DFT results

| Crystal | Symmetry | Case | Functional | Remark | E(ε) − E(0) [meV atom⁻¹] | avg. in-plane stress (+ = tension) [GPa] |
|---|---|---|---|---|---|---|
| manganese(II) oxide (MnO) | R-3m | (0001)-plane biaxial strain: -3% | rigid-ion Morse (force field) | doubtful | 16.77 | -8.577 |